DFT results

| compound | space group | case | functional | remark | result |
|---|---|---|---|---|---|
| NpAs2 | P4/nmm | (100) surface, 9.8 Å film | DFT-PBEsol | - | density of states within about 0.2 eV of the Fermi level 2.353 states/eV per atom; spin polarisation near the Fermi level 82.74 %; largest spin moment on one atom 3.198 μB |
| (001) WAg surface | Cmme | 9.3 Å thin film | DFT-r2SCAN | - | density of states within about 0.2 eV of the Fermi level 0.566 states/eV per atom |
| (11-20) Be2Hf surface | P6/mmm | 15.1 Å thin film | DFT-PBEsol | - | density of states within about 0.2 eV of the Fermi level 0.817 states/eV per atom |
| NiHfAs2 | P4/nmm | - | DFT (LDA) | - | density of states within about 0.2 eV of the Fermi level 0.482 states/eV per atom; shear modulus (Hill average) 68.55 GPa; Young's modulus (Hill average) 179.5 GPa; elastic constant C11 239.7 GPa; elastic constant C12 110.3 GPa; elastic constant C13 122.9 GPa |
| ScNbSi | P4/nmm | - | BLYP | - | density of states within about 0.2 eV of the Fermi level 1.008 states/eV per atom |
| (0001) Ta2Nb5 surface | R-3m | 13.3 Å thin film | HSE12s | - | density of states within about 0.2 eV of the Fermi level 1.083 states/eV per atom |
| (100) BaAg2Sn2 surface | I4/mmm | 4.8 Å thin film | DFT-r2SCAN | - | density of states within about 0.2 eV of the Fermi level 0.816 states/eV per atom |
| La2BiS | R-3m | - | r²SCAN+SOC | - | density of states within about 0.2 eV of the Fermi level 0.495 states/eV per atom; mean Fermi velocity 4.545 10⁵ m/s |
| SrAs | P-6m2 | (11-20) surface, 7.2 Å film | optB88-vdW | doubtful | density of states within about 0.2 eV of the Fermi level 0.544 states/eV per atom |
| SrAgIn2 | R-3m | (11-20) surface, 4.7 Å film | DFT-PBEsol | - | density of states within about 0.2 eV of the Fermi level 0.930 states/eV per atom |
| Co2AgCu | R3m | - | DFT-PBEsol | - | density of states within about 0.2 eV of the Fermi level 0.588 states/eV per atom; mean Fermi velocity 4.715 10⁵ m/s; spin polarisation near the Fermi level -47.10 %; shear modulus (Hill average) 67.72 GPa; Young's modulus (Hill average) 179.9 GPa; elastic constant C11 309.5 GPa |
| (001) C54 TiGe2 surface | - | 10.9 Å thin film | optB88-vdW | - | density of states within about 0.2 eV of the Fermi level 0.843 states/eV per atom |
| ZrCd | P4/nmm | - | r²SCAN+rVV10 | - | density of states within about 0.2 eV of the Fermi level 0.681 states/eV per atom; mean Fermi velocity 4.059 10⁵ m/s |
| MgGa2 | - | (0001) film, about 10 Å thick, with Al for the outermost Ga | rVV10 | doubtful | density of states within about 0.2 eV of the Fermi level 0.466 states/eV per atom |
| LaPdSn2 | Cmcm | - | DFT-r2SCAN | - | density of states within about 0.2 eV of the Fermi level 0.419 states/eV per atom |
| (100) MgAuZn2 surface | I-4m2 | 8.1 Å thin film | DFT-r2SCAN | doubtful | density of states within about 0.2 eV of the Fermi level 0.285 states/eV per atom |